[MS2] Sn5MgO6 [P4mm, #99], (001) plane strained biaxially by +1.6%, remaining dimensions unchanged: electron band mass = 0.36 m₀
[DFT-PBE] AgBiCl4, sheet (remark: doubtful): electron band mass = 0.66 m₀
[DFT-PBE] Mg3SSeTe [Imm2]: electron band mass = 0.22 m₀
[DFT-PBE] tausonite (strontium titanate), pressurized to 2 GPa: electron band mass = 0.54 m₀ [experiment: SrTiO3 (Pm-3m): electron mass 1.3 m_e (density-of-states, degenerate n-type, Schottky barrier tunnelling)]
[PBE+D3(BJ)] MoWS4 [Pm, #6], (001) plane strained biaxially by +1%, remaining dimensions unchanged (remark: doubtful): electron band mass = 0.62 m₀
[BLYP] ZrSi2O6 [C222, #21], pressurized to 4 GPa: electron band mass = 0.58 m₀
[PBE+D3(BJ)] In2PCl [R3m, #160]: electron band mass = 0.20 m₀
[DFT-r2SCAN] Lu2YLaO6 [Pm, #6], -2% uniaxial strain parallel to [100] (remark: doubtful): electron band mass = 0.67 m₀
[DFT-PBE] Ge2SiN4 [Pm, #6]: electron band mass = 0.33 m₀
[RPBE] Al2BiLaO6 [Fm-3m, #225], same cell size and shape as LaLuAl2O6: electron band mass = 0.26 m₀
[GFN1-xTB (tight binding)] Si5GeN8 [Pm, #6], (100) plane strained biaxially by -2.4%, remaining dimensions unchanged (remark: doubtful): electron band mass = 0.84 m₀
[DFT-PBE] Ba2BiTaO6 [R-3], +1% biaxial strain in the (0001) plane: electron band mass = 0.50 m₀